According to hybrid DFT (HSE06), CeNiAl<sub>3</sub>Si (Cm, #8) has a formation energy referenced to the Cmcm phases of CeNiAl<sub>4</sub> and CeNiSi<sub>4</sub> of -8.327 meV per atom.